[Boltzmann equation in r2SCAN+U] spinel calcium chromite, temperature: 600 (remark: without scattering by spins): κ_l,avg at T = 600 K from r²SCAN+U = 8.50 W/mK, smallest principal value of the lattice thermal conductivity tensor at 600 K from the Boltzmann transport equation with r²SCAN+U = 8.52 W/mK, r2SCAN+U Boltzmann-transport phonon thermal conductivity anisotropy factor (highest/lowest direction) at T = 600 K = 1.00
[Boltzmann equation in r2SCAN+U] RaUO4 (Pbcm), temperature: 600: κ_l,avg at T = 600 K from r²SCAN+U = 1.61 W/mK, smallest principal value of the lattice thermal conductivity tensor at 600 K from the Boltzmann transport equation with r²SCAN+U = 1.27 W/mK, r2SCAN+U Boltzmann-transport phonon thermal conductivity anisotropy factor (highest/lowest direction) at T = 600 K = 1.47, mean phonon Γ/ω at 600 K (r2SCAN+U BTE) = 5.00 %, κ_C/(κ_P + κ_C) at T = 600 K (r2SCAN+U phonon BTE) = 25.00 %
[Boltzmann equation in r2SCAN+U] alpha-chromium sesquioxide, temperature: 600 (remark: without scattering by spins): κ_l,avg at T = 600 K from r²SCAN+U = 23.6 W/mK, smallest principal value of the lattice thermal conductivity tensor at 600 K from the Boltzmann transport equation with r²SCAN+U = 21.85 W/mK, r2SCAN+U Boltzmann-transport phonon thermal conductivity anisotropy factor (highest/lowest direction) at T = 600 K = 1.24
[Boltzmann equation in r2SCAN+U] Ba2U3O11 (Cm), temperature: 600: κ_l,avg at T = 600 K from r²SCAN+U = 1.22 W/mK, smallest principal value of the lattice thermal conductivity tensor at 600 K from the Boltzmann transport equation with r²SCAN+U = 1.16 W/mK, r2SCAN+U Boltzmann-transport phonon thermal conductivity anisotropy factor (highest/lowest direction) at T = 600 K = 1.16, mean phonon Γ/ω at 600 K (r2SCAN+U BTE) = 7.70 %, κ_C/(κ_P + κ_C) at T = 600 K (r2SCAN+U phonon BTE) = 42.00 %
[Boltzmann equation in r2SCAN+U] MgCr2O4 (Fd-3m), temperature: 600 (remark: without scattering by spins): κ_l,avg at T = 600 K from r²SCAN+U = 24.1 W/mK, smallest principal value of the lattice thermal conductivity tensor at 600 K from the Boltzmann transport equation with r²SCAN+U = 24.06 W/mK, r2SCAN+U Boltzmann-transport phonon thermal conductivity anisotropy factor (highest/lowest direction) at T = 600 K = 1.00
[Boltzmann equation in r2SCAN+U] BeAlCrO4 (Pnma), temperature: 600 (remark: without scattering by spins): κ_l,avg at T = 600 K from r²SCAN+U = 17.6 W/mK, smallest principal value of the lattice thermal conductivity tensor at 600 K from the Boltzmann transport equation with r²SCAN+U = 14.26 W/mK, r2SCAN+U Boltzmann-transport phonon thermal conductivity anisotropy factor (highest/lowest direction) at T = 600 K = 1.36
[Boltzmann equation in r2SCAN+U] orthorhombic V2SiO5 (Fddd, no. 70), temperature: 600 (remark: without scattering by spins): κ_l,avg at T = 600 K from r²SCAN+U = 6.60 W/mK, smallest principal value of the lattice thermal conductivity tensor at 600 K from the Boltzmann transport equation with r²SCAN+U = 3.77 W/mK, r2SCAN+U Boltzmann-transport phonon thermal conductivity anisotropy factor (highest/lowest direction) at T = 600 K = 2.11